{"formula": "gas-phase reaction Rh(C2H4)(acac) + H2S → RhH(C2H4)(acac)(SH)", "case": "acac: acetylacetonate", "xc": "ωB97X-D3(BJ)", "entropy of the singlet transition state relative to the separated reactants at 298 K and 1 bar [J/(mol K)]": -159.7, "ZPE contribution to ΔH‡ relative to the separated reactants on the singlet surface [kJ/mol]": 6.2}
{"formula": "gas-phase protolysis Sc(Me-amd)3 + CH3OH → Sc(Me-amd)2(CH3O) + HMe-amd", "case": "HMe-amd: N,N'-dimethylacetamidine, Me-amd: N,N'-dimethylacetamidinate", "xc": "ωB97X-D3(BJ)", "entropy of the singlet transition state relative to the separated reactants at 298 K and 1 bar [J/(mol K)]": -200.6, "ZPE contribution to ΔH‡ relative to the separated reactants on the singlet surface [kJ/mol]": 5.0}
{"formula": "gas-phase silylation Ni(dmap)2 + SiH2Cl2 → Ni(SiHCl2)(dmap) + Hdmap", "case": "Hdmap: 1-dimethylamino-2-propanol, dmap: 1-dimethylamino-2-propoxide", "xc": "ωB97X-D3(BJ)", "remark": "spin-contaminated", "entropy of the singlet transition state relative to the separated reactants at 298 K and 1 bar [J/(mol K)]": -184.2, "ZPE contribution to ΔH‡ relative to the separated reactants on the singlet surface [kJ/mol]": 11.5}
{"formula": "ligand exchange V(N(CH3)2)4(g) + SiH2Cl2(g) → V(N(CH3)2)3Cl(g) + SiH2ClN(CH3)2(g)", "xc": "ωB97X-D3(BJ)", "Δ‡S at 298 K and 1 bar (doublet PES, referenced to separated reactants) [J/(mol K)]": -205.5, "ZPE correction to the doublet barrier height measured from the isolated reactants [kJ/mol]": 12.8}
{"formula": "gas-phase reaction Hf(MeCp)2(CH3)2 + cyclo[OSiH2OSiH2OSiH2] → Hf(OSiH2OSiH2OSiH2(cyclo[C(CH3)CHCHCHCH]))(MeCp)(CH3)2", "case": "second reactant: a molecular model of a siloxane ring of three Si; surface modeled: silica", "xc": "ωB97X-D3(BJ)", "remark": "another of the model's groups binds in the highest saddle, which may lie too low", "entropy of the singlet transition state relative to the separated reactants at 298 K and 1 bar [J/(mol K)]": -205.3, "ZPE contribution to ΔH‡ relative to the separated reactants on the singlet surface [kJ/mol]": 3.8}
{"formula": "the gas-phase silylation YCl3 + Si2Cl6 → Y(SiCl3)Cl2 + SiCl4", "xc": "ωB97X-D3(BJ)", "entropy of the singlet transition state relative to the separated reactants at 298 K and 1 bar [J/(mol K)]": -187.1, "ZPE contribution to ΔH‡ relative to the separated reactants on the singlet surface [kJ/mol]": 2.5}
{"formula": "the gas-phase protolysis ReF6 + HN(CH3)2 → Re(N(CH3)2)F5 + HF", "xc": "ωB97X-D3(BJ)", "Δ‡S at 298 K and 1 bar (doublet PES, referenced to separated reactants) [J/(mol K)]": -178.0, "ZPE correction to the doublet barrier height measured from the isolated reactants [kJ/mol]": 2.2}
{"formula": "bimolecular gas-phase abstraction step Cl + RhH(CO)4 → Rh(CO)4 + HCl", "xc": "ωB97X-D3(BJ)", "Δ‡S at 298 K and 1 bar (doublet PES, referenced to separated reactants) [J/(mol K)]": -99.4, "ZPE correction to the doublet barrier height measured from the isolated reactants [kJ/mol]": -6.7}
{"formula": "protolytic elimination of CH4 from B(CH3)3 + CH3CH2OH to form B(CH3)2(OCH2CH3) in the gas phase", "xc": "ωB97X-D3(BJ)", "entropy of the singlet transition state relative to the separated reactants at 298 K and 1 bar [J/(mol K)]": -183.8, "ZPE contribution to ΔH‡ relative to the separated reactants on the singlet surface [kJ/mol]": 1.7}
{"formula": "the gas-phase protolysis Si(OCH3)2(OH)2 + H2O → Si(OCH3)(OH)3 + CH3OH", "xc": "ωB97X-D3(BJ)", "entropy of the singlet transition state relative to the separated reactants at 298 K and 1 bar [J/(mol K)]": -181.7, "ZPE contribution to ΔH‡ relative to the separated reactants on the singlet surface [kJ/mol]": 8.1}
{"formula": "protolytic elimination of HI from TaFI4 + HF to form TaF2I3 in the gas phase", "xc": "ωB97X-D3(BJ)", "entropy of the singlet transition state relative to the separated reactants at 298 K and 1 bar [J/(mol K)]": -139.0, "ZPE contribution to ΔH‡ relative to the separated reactants on the singlet surface [kJ/mol]": -6.7}